* α-Zr (space group P63/mmc, hexagonal), (10-10) in-plane biaxial strain of +2%: MACE-MPA-0 (machine-learned potential) lowest ω_opt(Γ) (< 0 if imaginary) 64.47 1/cm
* antifluorite Rb2S (space group Fm-3m): rSCAN (remark: doubtful: it includes the strain energy of another functional's geometry) formation energy per atom -1.18 eV atom⁻¹; vs measured: formation enthalpy -83.2 kcal/mol (298 K)
* As2S2Te (space group I41md, tetragonal): MACE-MPA-0+D3(BJ) (machine-learned potential) volume per atom 26.3 Å^3/atom
* Mg2Zn2S3Se (space group Pm): HSE06@PBE theoretical minimum vertical band gap 2.949 eV
* Cr2CoAs2O10 (space group P21/c, monoclinic): PBE+U magnetic moment 0.07 Bohr magnetons per atom
* ScNb2VB4 (space group P1), P1 order with 50% unlike pairs: r²SCAN+rVV10 formation energy per atom -0.74 eV atom⁻¹
* TaZrSi2 (space group R-3m), on the lattice of TaNbSi2: revPBE density of states at the Fermi level 0.588 states/eV per atom, average Fermi velocity 5.190 10⁵ m/s
* rock-salt YTe: DFT (LDA) theoretical band-gap energy 0.00 eV; vs measured: band gap 0 eV (a metal, no gap)
* Mo2W2S7Se (space group P3m1, trigonal): PBE+D3(BJ) harmonic average of the effective mass of holes over crystal directions 0.858 m₀, Hill shear modulus 47.23 GPa, Hill-averaged Young's modulus 113.5 GPa, elastic stiffness constant C11 236.6 GPa, elastic stiffness constant C12 51.80 GPa
* Ti-W-Al compound TiWAl2 (space group Cmmm, orthorhombic): MACE-MPA-0 (machine-learned potential) (remark: without LO-TO splitting) highest optical phonon frequency at Γ 292 1/cm
* Ga2NAs (space group P-4m2, tetragonal): MACE-MPA-0 (machine-learned potential) (remark: doubtful: it relaxed to a cell whose proportions differ from the given one's by over 8%) structural energy difference relative to the Pmn21 form 53.97 meV atom⁻¹
* tetragonal BiOBr, uniaxial ε_[100] = +1.5%, ε⊥ = 0: MACE-MPA-0+D3(BJ) (machine-learned potential) lowest ω_opt(Γ) (< 0 if imaginary) 48.43 1/cm